formula & symmetry & system & method & result \\
\hline
AgBiF4 & I41/amd & +2.4% biaxial strain in the (001) plane, other dimensions held & HSE06 & mean distance to the nearest neighbour 2.442 Å; shortest distance from F to its first shell of neighbours 2.405 Å; longest distance from F to its first shell of neighbours 2.953 Å \\
PdZr2As3 & No. 115 & - & r2SCAN+SOC & density of states within about 0.2 eV of the Fermi level 0.375 states/eV per atom \\